PtIr₂Ni [No. 99] by DFT (r2SCAN) → calculated band gap with spin-orbit coupling 0.00 eV
half-Heusler BiPtLa by hybrid DFT (HSE06) → calculated band gap with spin-orbit coupling 0.00 eV
W₅ZnCu₄O₂₀ [No. 1] by r2SCAN+U → calculated band gap with spin-orbit coupling 1.87 eV
SnNiGe [No. 216] by DFT (r2SCAN) → calculated band gap with spin-orbit coupling 0.00 eV
AuGe₂ [No. 15] by DFT (r2SCAN) → calculated band gap with spin-orbit coupling 0.00 eV
SnY₄Sb₂Se [No. 10] by hybrid DFT (HSE06) → calculated band gap with spin-orbit coupling 0.00 eV
Ir₂La₂AsPO₂ [No. 99] by DFT (r2SCAN) → calculated band gap with spin-orbit coupling 0.00 eV
RhTa₃Zr₂ [No. 194] by DFT (r2SCAN) → calculated band gap with spin-orbit coupling 0.00 eV
Ir₄Ru₅Nb₄ [No. 87] by DFT (r2SCAN) → calculated band gap with spin-orbit coupling 0.00 eV
YSbS [No. 129] by hybrid DFT (HSE06) → calculated band gap with spin-orbit coupling 0.00 eV
Sr2AuSn [P21/m] by DFT (r2SCAN) → calculated band gap with spin-orbit coupling 0.00 eV
Ca₂Rh₅B₂Bi [No. 127] by DFT (r2SCAN) → calculated band gap with spin-orbit coupling 0.00 eV
Pb2U3S8 [C2/m] by r2SCAN+rVV10 → calculated band gap with spin-orbit coupling 0.00 eV
PdNi₂AsTe [No. 11] by DFT (r2SCAN) → calculated band gap with spin-orbit coupling 0.00 eV
CuIrCa₄ [No. 15] by DFT (r2SCAN) → calculated band gap with spin-orbit coupling 0.00 eV
W₂LaGe₂C [No. 123] by DFT (r2SCAN) → calculated band gap with spin-orbit coupling 0.00 eV